{"compound": "Ti2Au2C", "space_group": "R-3m", "method": "DFT (PBEsol)", "elastic stiffness constant C33 [GPa]": 287.6, "elastic stiffness constant C44 [GPa]": 66.76, "Drude ħω_p (rms average over x, y and z) [eV]": 2.558, "in-plane Drude plasma frequency [eV]": 2.414, "Drude plasma frequency for light polarized along c [eV]": 2.822, "ρ_0λ averaged over transport directions [10⁻¹⁶ Ω m²]": 24.21}